DFT results

NaCl-type GaN with 4.17% Mg and 4.17% Ti substitution on the cation sublattice, cell and ions relaxed to zero stress, single Ga44Mg2Ti2N48 SQS cell; r2SCAN+rVV10; effective CN of N 6.0; mean bond length around N 2.106 Å